Computed values

zinc-blende GaSb in No. 216; vdW-DF-cx (remark: doubtful); Hill shear modulus: 26.88 GPa; Young's modulus (Voigt–Reuss–Hill average): 68.20 GPa; elastic modulus C11: 74.71 GPa; elastic modulus C12: 36.34 GPa; elastic modulus C44: 33.69 GPa; VRH Poisson's ratio: 0.269 [experimental value: shear modulus 34 GPa (polycrystal, 298 K), Young's modulus 76 GPa (cubic, 298 K), C11 88.39 GPa (single crystal, 298 K), C12 40.27 GPa, C44 44.4 GPa, Poisson's ratio 0.31 (zincblende)]
KNaSe in F-43m; r2SCAN meta-GGA; Hill shear modulus: 7.61 GPa; Young's modulus (Voigt–Reuss–Hill average): 20.33 GPa
SnRbCsI6 in No. 216; DFT (PBEsol) (remark: doubtful); Hill shear modulus: 3.12 GPa; Young's modulus (Voigt–Reuss–Hill average): 8.61 GPa; VRH Poisson's ratio: 0.380
HfZrN2 in P2/m; PET-OMat-S (machine-learned potential); Hill shear modulus: 132.9 GPa; Young's modulus (Voigt–Reuss–Hill average): 337.4 GPa; largest normal-mode wavenumber at the simulation cell's Brillouin-zone center: 507.9 cm⁻¹; VRH Poisson's ratio: 0.270; polycrystalline P-wave velocity: 6.368 km s⁻¹; polycrystalline transverse sound velocity: 3.577 km s⁻¹
ZnCdGa4O8 in F-43m; MACE-MPA-0 (machine-learned potential); Hill shear modulus: 60.18 GPa; Young's modulus (Voigt–Reuss–Hill average): 160.2 GPa; largest normal-mode wavenumber at the simulation cell's Brillouin-zone center: 700.5 cm⁻¹; alloy formation enthalpy from the Fd-3m parent compounds CdGa2O4 and ZnGa2O4: 9.636 meV atom⁻¹; VRH Poisson's ratio: 0.331; polycrystalline P-wave velocity: 6.245 km s⁻¹
SnSiGe2O8 in No. 44; rigid-ion Morse (force field); Hill shear modulus: 74.99 GPa; Young's modulus (Voigt–Reuss–Hill average): 205.4 GPa; largest normal-mode wavenumber at the simulation cell's Brillouin-zone center: 997.6 cm⁻¹; alloy formation enthalpy from the I41md parent compounds SiGeO4 and SnGeO4: 24.26 meV atom⁻¹; VRH Poisson's ratio: 0.370; polycrystalline P-wave velocity: 7.807 km s⁻¹
ScAl3N4 in Pm-3m; DFT (PBEsol); Hill shear modulus: 195.1 GPa; Young's modulus (Voigt–Reuss–Hill average): 461.3 GPa; alloy formation enthalpy from the Fm-3m parent compounds ScN and AlN: 165.7 meV atom⁻¹; VRH Poisson's ratio: 0.182; polycrystalline P-wave velocity: 11.05 km s⁻¹; polycrystalline transverse sound velocity: 6.887 km s⁻¹
Cd2SSe in No. 156; PET-OMat-S+D3(BJ) (machine-learned potential); Hill shear modulus: 14.56 GPa; Young's modulus (Voigt–Reuss–Hill average): 40.04 GPa; elastic modulus C11: 73.43 GPa; elastic modulus C12: 46.51 GPa; elastic modulus C13: 39.13 GPa; elastic modulus C33: 84.35 GPa
InGaC3N6 in R3c; PET-MAD-S 1.6 (machine-learned potential); Hill shear modulus: 33.40 GPa; Young's modulus (Voigt–Reuss–Hill average): 88.27 GPa; largest normal-mode wavenumber at the simulation cell's Brillouin-zone center: 2141 cm⁻¹; alloy formation enthalpy from the R-3c parent compounds Ga2C3N6 and In2C3N6: 8.793 meV atom⁻¹; VRH Poisson's ratio: 0.321; polycrystalline P-wave velocity: 5.880 km s⁻¹
HfGeSi4N8 in No. 6; MACE-MPA-0 (machine-learned potential); Hill shear modulus: 72.11 GPa; Young's modulus (Voigt–Reuss–Hill average): 192.3 GPa; largest normal-mode wavenumber at the simulation cell's Brillouin-zone center: 956.1 cm⁻¹; VRH Poisson's ratio: 0.333; polycrystalline P-wave velocity: 7.786 km s⁻¹; polycrystalline transverse sound velocity: 3.893 km s⁻¹
HfSiC2 in No. 160; SevenNet-l3i5 (machine-learned potential) (remark: doubtful: the cell is unstable against strain in DFT); Hill shear modulus: 59.91 GPa; Young's modulus (Voigt–Reuss–Hill average): 160.5 GPa; elastic modulus C11: 282.4 GPa; elastic modulus C12: 116.7 GPa; elastic modulus C13: 98.22 GPa; elastic modulus C33: 305.4 GPa
Rb4PCl in Pmn21; PET-OMat-S (machine-learned potential); Hill shear modulus: 3.51 GPa; Young's modulus (Voigt–Reuss–Hill average): 9.09 GPa